Calculated properties

197Au Mössbauer spectroscopy of Au1 H3 Ti3 (space group Pm-3n, cubic) was studied in r2SCAN, where its Au Mössbauer ΔEQ equals 0.00 mm/s.
197Au Mössbauer spectroscopy of Au1 La1 Pd1 Y1 (space group F-43m, cubic) was studied in r2SCAN, where its Au Mössbauer ΔEQ equals 0.00 mm/s.
Within r2SCAN, 197Au Mössbauer spectroscopy of Ag1 Au1 Ba1 Sr1 (space group F-43m, cubic) is found to have an Au Mössbauer ΔEQ of 0.00 mm/s.
Within r2SCAN, 197Au Mössbauer spectroscopy of Ag2 Au1 In1 (space group F-43m, cubic) is found to have an Au Mössbauer ΔEQ of 0.00 mm/s.